With r2SCAN+D3(BJ), we obtain for monoclinic WMoS4 (Cm, #8) ((100) biaxial strain, ε = -2.4%) a unit cell dimension a of 15.34 Å, a b-axis lattice constant of 3.095 Å, a lattice parameter c of 10.72 Å, a calculated density of 6.545 g cm⁻³, a mean nearest-neighbour distance of 2.385 Å and a minimum distance from Mo to its nearest neighbors of 2.382 Å. With PET-OMAD-S (machine-learned potential), we obtain for monoclinic In4Al2P5Sb (Pm, #6) (uniaxial strain ε = -4.5% along [001]) a mean atomic volume of 24.3 A^3/atom. With WC, we obtain for a freestanding sheet of manganese(II) chromate (MnCrO4) a calculated bandgap energy of 0.00 eV. With PET-OMat-S (machine-learned potential), we obtain for L12 PdAu3 (Pm-3m, #221) (+3% uniaxial deformation along [001], cell otherwise fixed) (remark: without LO-TO splitting) an ω_max(Γ) of 146 cm⁻¹.